formula & functional & remark & result \\
\hline
BiITe/In2Se3-tet van der Waals heterostructure & r²SCAN+rVV10 with HSE06 band edges & this method failed a lab check: barrier for holes & valence band offset ΔE$_{v}$ (positive if lower in BiITe) 0.229 eV \\
TeO$_{2}$/BiOI van der Waals heterostructure & r²SCAN+rVV10 with HSE06 band edges & this method failed a lab check: barrier for holes & valence band offset ΔE$_{v}$ (positive if lower in TeO$_{2}$) -0.171 eV \\
HfSe$_{3}$/BiOBr van der Waals heterostructure & r²SCAN+rVV10 with HSE06 band edges & this method failed a lab check: barrier for holes & valence band offset ΔE$_{v}$ (positive if lower in HfSe$_{3}$) -2.234 eV \\
PdS2 on BiTeI & r²SCAN+rVV10 with HSE06 band edges & this method failed a lab check: barrier for holes & valence band offset ΔE$_{v}$ (positive if lower in PdS$_{2}$) -0.134 eV \\